r²SCAN+SOC predicts that substitutional Mg on the Zr site (Mg_Zr) (7-fold site) in Zr5Te4 (I4/m) (1 in 15) has a density of states within about 0.4 eV of the Fermi level of 0.633 states/eV per atom.
DFT-PBEsol predicts that Ti4NbGe3 (I4/mcm) has a volume of 15.7 Å³ per atom.
optPBE-vdW gives LaC8 (P6/mmm) a density of states within about 0.4 eV of the Fermi level of 0.209 states/eV per atom.
DFT (LDA) predicts that a neutral N vacancy (6-fold site) in Ca3MnN3 (Cmcm) (56-atom cell, from the pure elements) (remark: doubtful: it includes the strain energy of another functional's geometry) has a defect formation energy of 4.10 eV.
PET-OMat-S (machine-learned potential) predicts that substitutional In on the Mg site (In_Mg) in CaMg2Pd9 (P4/mmm) (1 in 4) has a substitution energy of 0.17 eV.
r²SCAN+SOC gives the (110) surface of Hf2ZnIn (P4/mmm) (10.7 Å film) (remark: doubtful: it includes the strain energy of another functional's geometry) a surface energy of 1.58 J/m².
DFT-PBEsol predicts that IrSbP (P21/c) has an energy of formation of -0.61 eV per atom.
DFT-PBEsol gives the Pt4Cu5Ge(001) surface (P-1) (11.5 Å film) (remark: doubtful: the average over energy may be far from the value at the Fermi level itself, and can even change the other way) a density of states within about 0.2 eV of the Fermi level of 0.353 states/eV per atom.
DFT-PBEsol gives copper antimony disulfide (C2/c) a shortest distance between two atoms of 2.280 Å.
hybrid DFT (HSE06) predicts that substitutional Cd on the Pd site (Cd_Pd) (next to 7 Au, 3 Cu and 2 Pd) in Pd2Au2Cu (C2/m) (12.5% Cd) has a density of states within about 0.4 eV of the Fermi level of 0.263 states/eV per atom.
DFT (r2SCAN) predicts that substitutional O on the N site (O_N) (site 5 of 5) in In4Al2N5P (P3m1) (1 in 15) (remark: doubtful) has a substitution energy of -1.97 eV.
DFT (LDA) predicts that the ScIn3AlN5(100) surface (Imm2) (3.4 Å film) has an ionization potential of 4.83 eV.
r²SCAN+rVV10+SOC gives SrLa2P (R3m) a density of states within about 0.2 eV of the Fermi level of 1.347 states/eV per atom and a mean Fermi velocity of 1.975 10⁵ m/s.
v2-sregTM gives the IrZn2Ge(0001) surface (P63/mmc) (4.1 Å film) a calculated band gap of 0.00 eV.
mBEEF gives Mg4PtSn (R-3m) (remark: doubtful: it includes the strain energy of another functional's geometry) an energy of formation of -0.40 eV per atom.
DFT-PBEsol gives Cd4Zn4SeO7 (R3m) (far pair) an interaction energy of the pair (negative for attraction) of -0.796 eV.
In experiments on Cu2CdSnS4 (I-42m), a = 5.586 Å (298 K). hybrid DFT (HSE06) predicts that stannite CCdTS (I-42m) has a lattice constant a of 5.618 Å and a lattice constant c of 10.91 Å.
hybrid DFT (HSE06) predicts that substitutional Br on the Cl site (Br_Cl) (site 1 of 3) in tungsten tetrachloride (C2/m) (1 in 24) has a calculated gap between filled and empty levels of 1.068 eV.
PBEsol+SOC gives BaAgSn (P4/nmm) an energy of formation of -0.49 eV per atom.
hybrid DFT (HSE06) predicts that the La3W2N6(101) surface (I4/mmm) (3.9 Å film) (remark: doubtful: it includes the strain energy of another functional's geometry) has a surface energy of 1.36 J/m².
DFT (LDA) gives CuNbSe3 (R-3) (remark: doubtful: it includes the strain energy of another functional's geometry) an energy of formation of -0.46 eV per atom.
hybrid DFT (HSE06) gives HfTaN (P4/nmm) (remark: doubtful: it includes the strain energy of another functional's geometry) an energy of formation of -1.17 eV per atom.
MACE-MPA-0 (machine-learned potential) predicts that NbWPtAl3 (R3m) has a bulk modulus of 195 GPa.
r²SCAN+SOC gives substitutional Si on the Bi site (Si_Bi) (next to 8 Bi and 4 Ca) in CaLaBi6 (P4/mmm) (1 in 24) a density of states within about 0.4 eV of the Fermi level of 0.583 states/eV per atom.